DFT results

Q: What does RPBE give for interstitial N at the asymmetric 70° grain boundary (10 -6 -4 1)/(8 -6 -2 -9) in hcp Ru (site ranked 1 of 130 from the most stable by a learned potential, 0.99 solute atoms per nm²) (remark: not checked against measurements)?
A: The solute segregation energy with respect to the most stable solute site in bulk Ru (negative for attraction) is -2.08 eV.